Calculated properties

Compound; Symmetry; Functional; Result
C7H6N4O4; P-1, no. 2; r²SCAN+rVV10; "C 2p orbital occupancy per atom 2.7; DOS-weighted average of E − E_VBM over occupied C 2p states -5.49 eV; H 1s orbital occupancy per atom 0.6; DOS-weighted average of E − E_VBM over occupied H 1s states -6.98 eV; O 2p orbital occupancy per atom 4.4; DOS-weighted average of E − E_VBM over occupied O 2p states -4.13 eV"
Ba2MnI6; P21/c, no. 14; r²SCAN+U+rVV10; "average QTAIM atomic volume of Ba 28.4 Å³; average QTAIM atomic volume of Mn 13.7 Å³; average QTAIM atomic volume of I 48.1 Å³"
Ti2VMo3; Cmmm, no. 65; r2SCAN; "Ti 3d projected DOS at the Fermi level (states/eV per Ti atom) 1.32; V 3d projected DOS at the Fermi level (states/eV per V atom) 1.10; Mo 4d projected DOS at the Fermi level (states/eV per Mo atom) 1.23"
Sr2BiSbS5; Cmc21, no. 36; r²SCAN+rVV10; "unsigned quadrupole coupling constant (QCC) of Sb 90.3 MHz; maximum antimony nuclear quadrupole resonance (NQR) frequency 24.2 MHz"
Ti2W3As4; Cm, no. 8; r2SCAN; DOS at the Fermi level 0.31 per eV per atom
ordered WTe0.5Se1.5; Pm, no. 6; r²SCAN+rVV10; "450 nm reflectance 37 %; 550 nm reflectance 32 %; 633 nm reflectance 34 %; 650 nm reflectance 35 %"
Rb3TeO4F; P-43m, no. 215; r2SCAN; "Bader partial charge averaged over Rb sites 0.89 e; Bader partial charge averaged over Te sites 3.11 e; Bader partial charge averaged over O sites -1.22 e; Bader partial charge averaged over F sites -0.88 e"
CrCo2Ir; Cmcm, no. 63; r2SCAN; "d ln M/d ln V 1.59; incompressibility K 191 GPa"